C6H14P4O4Te2 (space group P-1, No. 2), -2.4% biaxial strain parallel to (001) by DD-r²SCANH → calculated band gap 1.48 eV
Kr (space group Fm-3m), +2% biaxial strain in the (111) plane by HSE06+D3 → calculated band gap 8.62 eV [expt.: unstrained Kr (solid): band gap = 11.6 eV (between occupied and unoccupied single-particle bands)]
scandium aluminum oxide (Sc6Al2O) (space group Fm-3m, No. 225) by vdW-DF2 → calculated band gap 0.00 eV
intermetallic Ti8Mn3Ag (space group P4/mmm, No. 123) by SCAN+rVV10 → calculated band gap 0.00 eV
Ca6NAsBi2 (space group Fm-3m, No. 225) by ωB97X → calculated band gap 4.23 eV
C4H14Br2CoN2O6 (space group P2_1/c, No. 14), using the C4H14Cl2CoN2O6 cell parameters by HISS → calculated band gap 5.82 eV
TiSnN2H2 (space group P4mm, No. 99) by HSE06 → calculated band gap 0.00 eV
FeB-type titanium monoboride, under uniaxial strain of +4.5% in the [100] direction, other dimensions fixed by r2SCAN → calculated band gap 0.00 eV [expt.: unstrained TiB (Pnma): band gap = 0 eV (a metal, no gap)]
intermetallic NbPt2 (space group Fd-3m, No. 227), using the NbNi2 cell parameters by MN15-L → calculated band gap 0.00 eV
magnesium gallium nitride (Mg3GaN3) (space group P6_3/mmc, No. 194) by HSE06 → calculated band gap 1.22 eV
TiAl3 (titanium trialuminide) (space group Fm-3m, No. 225) by AM05+SOC → calculated band gap 0.00 eV [expt.: TiAl3 (phase not stated): band gap = 0 eV (metallic, no gap)]
Cl (chlorine) (space group C2/m, No. 12) by HSE06+D3(BJ) → calculated band gap 3.32 eV
GaAlNBi (space group Pmn2_1, No. 31), +3.6% biaxial strain parallel to (010) by HSE06+D3(BJ) → calculated band gap 0.00 eV
Ga4SeS3 (space group P1, No. 1) by revM06 → calculated band gap 3.85 eV
Mg4RuAg3 (space group P4/mmm) by r2SCAN → calculated band gap 0.00 eV
Li2HgSiS3Se (space group P1, No. 1) by OFR2 → calculated band gap 2.41 eV
In3Ga2N5 (space group C2/m) by HSE06 → calculated band gap 1.53 eV
Be3Zn4S5Se2 (space group R3m), +2.25% shear strain between [1-100] and [0001] by HSE06 → calculated band gap 3.79 eV
C2Cl4N3P (space group Cmcm, No. 63), under an applied pressure of 8 GPa by HSE06+D3(BJ) → calculated band gap 4.33 eV
niobium nickel silicide (NbNiSi3) (space group Cmmm, No. 65), +0.8% [001] uniaxial strain by r²SCAN+rVV10 → calculated band gap 0.00 eV
InBi (indium bismuthide) (space group P4/nmm, No. 129), -3.6% biaxial strain parallel to (100) by MS0 → calculated band gap 0.00 eV
Sb2Se2Te (space group R-3m, No. 166), under an applied pressure of 0.5 GPa by TPSSh → calculated band gap 0.71 eV
tantalum niobium cobalt silicide (TaNbCo2Si4) (space group P-4m2, No. 115), using the TaNbCo2Al4 cell parameters by r2SCAN → calculated band gap 0.00 eV
Fe3As2O8 (space group P-1), +2% biaxial strain in the (001) plane by PBEsol → calculated band gap 0.00 eV